Simulation summary

[DFT-LDA] alpha-rhombohedral B, iron at a substitutional site (Fe_B) (6-fold site), 1 of 48 replaced: theoretical gap between the highest occupied and lowest unoccupied levels = 0.000 eV
[SCAN+rVV10] tetragonal CaMgMo₂O₈ [P422, tetragonal] (remark: doubtful): directional harmonic mean hole mass ⟨1/mh*⟩⁻¹ = 1.815 m0
[r²SCAN] tetragonal LaYBC₂ [I4mm, tetragonal], (100) face, 5.6 Å thin film (remark: doubtful: the cell's symmetry or starting geometry may have kept it from a lower structure): surface energy = 1.6 J m-2
[LAK] orthorhombic Sc₂GaAlAs₄ [Amm2, orthorhombic] (remark: doubtful: it includes the strain energy of another functional's geometry): ΔHf = -0.7 eV per atom
[GGA-PBEsol] rhombohedral HfZr₂MoC₄ [R3m, rhombohedral], (112̄0) face, 8.1 Å thin film: work function φ = 3.6 eV
[r²SCAN] orthorhombic BaYCuSe₃ [Cmcm, orthorhombic], cesium on the barium site (Cs_Ba), 1 of 6 replaced: cell parameter a = 4.154 Å, unit cell dimension b = 14.25 Å, unit cell dimension c = 10.68 Å, mean dopant-site bond length (CN = 6) = 3.423 Å, volumetric strain based on volume per atom = 1.541 %
[SevenNet-0 (machine-learned potential)] B4NP2As [Cm], Si substituting for B (next to 3 As and 1 P), 1 in 16 (remark: doubtful: it relaxed to a cell whose proportions differ from the given one's by over 8%): energy of substitution = 1.4 eV
[r2SCAN-L] monoclinic Ca₅As₄P₄ [C2/m, monoclinic]: directional harmonic mean hole mass ⟨1/mh*⟩⁻¹ = 0.651 m0